DFT (PBEsol) gives AlNbHfC (P3m1) (remark: doubtful) an energy relative to the P-3m1 order of -8.744 meV/atom.
PBE+D4 predicts that Al2SeS (P-6m2) has an energy relative to the P-3m1 order of 0.080 meV/atom.